First-principles data

According to DFT (PBEsol), a (11-20)-oriented surface of Al$_5$Co$_2$ [R-3m] (film 5.5 angstroms in thickness) has a work function of 4.3 eV. At the DFT (PBEsol) level, a (010)-oriented surface of Cu$_2$Ag$_2$TeO$_6$ [C2/m] (film 8.8 angstroms in thickness) (remark: not the ground state) shows a work function of 5.2 eV. At the r2SCAN+rVV10 level, a (101)-oriented surface of GaPtSi [P4/nmm] (film 10.1 angstroms in thickness) shows a work function of 4.9 eV. At the r2SCAN+SOC level, the (110) surface of HfPd2Ag [P4/mmm] (12.0 Å film) shows a work function of 4.4 eV. At the r2SCAN meta-GGA level, a (110)-oriented surface of CuPd$_2$Pt [Cmcm] (film 10.8 angstroms in thickness) shows a work function of 5.0 eV. At the HSE06 hybrid DFT level, a (111)-oriented surface of Cd$_3$Zr [Pm-3m] (film 12.5 angstroms in thickness) shows a work function of 3.6 eV. According to DFT (PBEsol), a film with its surfaces parallel to the (110) planes of GaPtCoMn (ca. 8 Å thick) has a work function of 4.8 eV. At the DFT-LDA level, a film with its surfaces parallel to the (110) planes of SnPtSc (thickness ~9 Å, Au replacing the outermost Pt atoms) shows a work function of 4.5 eV. According to r2SCAN+rVV10, a (101)-oriented surface of ZnTi [P4/mmm] (film 4.5 angstroms in thickness) has a work function of 4.4 eV. At the r2SCAN+D3(BJ)-ATM level, a (100)-oriented surface of Au$_5$Pd$_4$ [I4/mmm] (film 8.5 angstroms in thickness) shows a work function of 5.0 eV. According to r2SCAN meta-GGA, a film with its surfaces parallel to the (10-10) planes of Zn$_6$Zr$_2$Sc (approximately 13 Å in thickness, {11-20}-oriented in the parent hexagonal frame, magnesium in place of the outermost zinc) has a work function of 3.9 eV. According to r2SCAN meta-GGA, the (110) surface of RhPd4Ni4 [I4/mmm] (16.8 Å film) has a work function of 4.8 eV. At the r2SCAN meta-GGA level, a (101)-oriented surface of RuCaB [P4/nmm] (film 10.6 angstroms in thickness) shows a work function of 3.9 eV. At the DFT (PBEsol) level, a (001)-oriented surface of RuTa$_{11}$ [Immm] (film 13.7 angstroms in thickness) shows a work function of 4.8 eV. At the HSE06 hybrid DFT level, a (11-20)-oriented surface of CuPtNb [P-6m2] (film 4.3 angstroms in thickness) shows a work function of 4.8 eV. At the rMS-RPBEl level, Bi substituting for Se in a sheet of Th2S2SeH2 (1 in 4) shows a work function of 6.4 eV. At the HSE06 hybrid DFT level, a (110)-oriented surface of AgCaSr [C2/m] (film 4.0 angstroms in thickness) shows a work function of 2.6 eV. According to BEEF-vdW, Nb substituting for Ta ($\mathrm{Nb_{Ta}}$) in a sheet of TaHf$_2$SSe$_5$ (sublattice concentration 1/5) has a work function of 5.2 eV. According to HSE06 hybrid DFT, a (100)-oriented surface of Sc$_5$SiS$_5$ [C2/m] (film 5.5 angstroms in thickness) (remark: doubtful) has a work function of 3.9 eV. According to DFT-LDA, a (010)-oriented surface of BiSnAu$_2$In [C2/m] (film 8.9 angstroms in thickness) has a work function of 4.4 eV. According to r2SCAN meta-GGA, a (010)-oriented surface of In$_2$Ba$_3$Ge$_2$ [Immm] (film 10.1 angstroms in thickness) has a work function of 2.8 eV. At the MS0 level, a (10-10)-oriented surface of Pt$_2$Ir [P-3m1] (film 21.5 angstroms in thickness) shows a work function of 5.6 eV. At the DFT (PBEsol) level, the (010) surface of V2Mo13 [P-1] (12.7 Å film) shows a work function of 4.2 eV. According to HSE06 hybrid DFT, a (010)-oriented surface of Pt$_3$Fe$_2$ [Fdd2] (film 12.9 angstroms in thickness) (remark: doubtful: the cells may be in different spin or electronic states, so their differences needn't come from the stated change) has a work function of 4.4 eV. According to DFT-LDA, the (110) surface of Cu4Zn4Al [I4/mmm] (11.0 Å film) has a work function of 4.7 eV. At the EV93 level, a (10-10)-oriented surface of Rh$_2$BaSb [R-3m] (film 5.2 angstroms in thickness) shows a work function of 2.3 eV. According to HISS, a (110)-oriented surface of Cu$_2$Pt$_3$ [P4/m] (film 17.2 angstroms in thickness) has a work function of 4.9 eV. At the r2SCAN+SOC level, a (110)-oriented surface of Al$_2$CuPd [Fm-3m] (film 6.4 angstroms in thickness) (remark: doubtful) shows a work function of 4.8 eV. At the SOGGA level, a (010)-oriented surface of IrBa$_6$O$_2$ [C2/m] (film 8.7 angstroms in thickness) shows a work function of 2.2 eV. According to BLYP, a (001)-oriented surface of PdCaAs$_2$ [Cmcm] (film 9.3 angstroms in thickness) has a work function of 3.7 eV. At the r2SCAN+D4 level, a (10-11)-oriented surface of GaIn$_2$Sr$_4$ [R-3m] (film 14.3 angstroms in thickness) shows a work function of 2.8 eV. At the DFT-LDA level, a (110)-oriented surface of CoNbTi$_2$ [P4/mmm] (film 4.2 angstroms in thickness) shows a work function of 3.7 eV.